Compound & Case & Functional & Remark & +3/+2 trap level above the GaN valence band edge [eV] \\
\hline
N vacancy near the interface of a Si$_{3}$N$_{4}$ layer on the polar faces of GaN & 2.2 Å into amorphous Si$_{3}$N$_{4}$ from interface 2 (N face, (000$\bar{1}$), of GaN), site bonded to 3 Si & DFT-r2SCAN & one site in one model; a metastable level in HSE06; a nearby site is lower; a lower state of another sort isn't counted; its rebonding leaves an atom further out short of a bond; not converged with the cell's size; the same calculation in HSE06 missed its lab check & 1.07 \\